First-principles data

Crystal; Space group; Case; Functional; Remark; Result; experiment
CuP2; P21/c; +0.8% uniaxial strain along [010]; GGA-PBEsol; doubtful; static dielectric constant 17.8; -
GaIn₂N₂As; Imm2, orthorhombic; -; revPBE+D3(BJ); -; density of states within about 0.2 eV of the Fermi level 0.159 states/eV per atom; -
TiNbO₄ (titanium niobium oxide); Cmmm, orthorhombic; under uniaxial strain of +1% in the [001] direction; GGA-PBE; -; "longest distance from O to its first shell of neighbours 2.044 Å; mean transverse strain -0.325 %"; -
Zr₄Co₂In₅ intermetallic; P2/m, monoclinic; -; GGA-PBE; -; largest spin moment on one atom 0.000 μB; -
CuBa₂TeO₆; I4/mmm, tetragonal; -; GGA-PBEsol; -; "density of states within about 0.2 eV of the Fermi level 0.173 states/eV per atom; largest spin moment on one atom 0.600 μB"; -
Mn₆RuPdN₂ (manganese ruthenium palladium nitride); P4/mmm, tetragonal; biaxial ε_∥ = +0.75%, (001) plane; GGA-PBE; doubtful; magnetic moment 1.23 μB/atom; -
Li₂HfWO₆ (lithium hafnium tungsten oxide); R3, rhombohedral; -; PBEsol0; -; computed smallest direct gap 5.084 eV; -
Hf2Ge2TeO; P4mm; -; GGA-PBE; -; formation energy -0.85 eV/atom; -
ordered KTa₀.₅Nb₀.₅O₃; Amm2, orthorhombic; -; PBE0@PBE; -; computed band gap 4.57 eV; KTa0.5Nb0.5O3 (alloy): band gap 3.6 eV
AuCu₂Bi₃ intermetallic; P3̄m1, trigonal; -; GGA-PBEsol; -; density of states within about 0.4 eV of the Fermi level 0.432 states/eV per atom; -
ordered Cd₀.₂₅Hg₀.₂₅Zn₀.₅S; P3m1, trigonal; biaxial ε_∥ = -2%, (0001) plane; r²SCAN; -; volume 22.0 Å³/atom; -
Cu3Au-type Pt₃Ti; -; -; LDA; without LO-TO splitting; highest zone-center phonon 182 cm-1; -